a single Mn adatom on Mo(110) | PBEsol (remark: the same calculation in r2SCAN+rVV10 missed its lab check on metal adatoms) | E_ads (vs. isolated atom, negative = bound) -3.694 eV
single Cl atom adsorbed on Co(0001) | r²SCAN+rVV10 (remark: not checked against measurements) | E_ads (vs. isolated atom, negative = bound) -3.992 eV
isolated Mo atom on 2×1-reconstructed Si(100) with each dimer atom capped by one Cl | HSE06+D3(BJ)//r²SCAN+rVV10 (remark: the same calculation in r2SCAN+rVV10 missed its lab check on metal adatoms; the adatom is metastable, as it's lower once it enters or rearranges the surface; it lies within the top layers, so is no ordinary adatom) | E_ads (vs. isolated atom, negative = bound) -3.041 eV
single Ru adatom on the W_0.75Pb_0.25 top layer of W(110) | r²SCAN+rVV10 (remark: this method missed its lab check on metal adatoms; the adatom is metastable, as it's lower once it enters or rearranges the surface; the added element's arrangement is assumed) | E_ads (vs. isolated atom, negative = bound) -5.617 eV
a single Ag adatom on Ag(111) under 3% of biaxial compression | r²SCAN+rVV10 (remark: this method missed its lab check on metal adatoms) | E_ads (vs. isolated atom, negative = bound) -2.260 eV
single Cl atom adsorbed on Al(111) | PBEsol (remark: not checked against measurements) | E_ads (vs. isolated atom, negative = bound) -3.726 eV
single tungsten adatom on a bare MgO(100) surface | PBEsol (remark: the same calculation in r2SCAN+rVV10 missed its lab check on metal adatoms) | E_ads (vs. isolated atom, negative = bound) -1.648 eV
single Mo adatom on the Cu_0.75Sb_0.25 top layer of Cu(100) | RPBE (remark: the same calculation in r2SCAN+rVV10 missed its lab check on metal adatoms; the adatom is metastable, as it's lower once it enters or rearranges the surface; the added element's arrangement is assumed) | E_ads (vs. isolated atom, negative = bound) -1.869 eV
a single Ti adatom on bare GaN(10-10) | r²SCAN+rVV10 (remark: this method missed its lab check on metal adatoms; the adatom is metastable, as it's lower once it enters or rearranges the surface) | E_ads (vs. isolated atom, negative = bound) -4.363 eV
single Cu adatom on the Ru_0.75W_0.25 top layer of Ru(0001) | r²SCAN+rVV10 (remark: this method missed its lab check on metal adatoms; the added element's arrangement is assumed) | E_ads (vs. isolated atom, negative = bound) -3.771 eV
single Mo adatom on the Ta_0.75Cu_0.25 top layer of Ta(110) | PBEsol (remark: the same calculation in r2SCAN+rVV10 missed its lab check on metal adatoms; the added element's arrangement is assumed) | E_ads (vs. isolated atom, negative = bound) -5.712 eV
single Rh adatom on the adsorbate-free Ti-terminated TiN(111) face | rev-vdW-DF2 (remark: the same calculation in r2SCAN+rVV10 missed its lab check on metal adatoms) | E_ads (vs. isolated atom, negative = bound) -6.736 eV
a single Rh adatom on bare wurtzite ZnO(10-10) | PBEsol (remark: the same calculation in r2SCAN+rVV10 missed its lab check on metal adatoms) | E_ads (vs. isolated atom, negative = bound) -2.754 eV
graphene-supported single Hf adatom | rev-vdW-DF2 (remark: the same calculation in r2SCAN+rVV10 missed its lab check on metal adatoms; functionals disagree on its spin) | E_ads (vs. isolated atom, negative = bound) -1.630 eV
individual molybdenum atom adsorbed on the (111) surface of rhodium under an equibiaxial compressive strain of 1.5% | RPBE (remark: the same calculation in r2SCAN+rVV10 missed its lab check on metal adatoms) | E_ads (vs. isolated atom, negative = bound) -4.214 eV
Pt/NiSi(010) (single adatom, clean surface, Pnma setting with b shortest) | RPBE (remark: the same calculation in r2SCAN+rVV10 missed its lab check on metal adatoms; the thin slab distorts; the surface is metastable, as it has a lower form) | E_ads (vs. isolated atom, negative = bound) -5.848 eV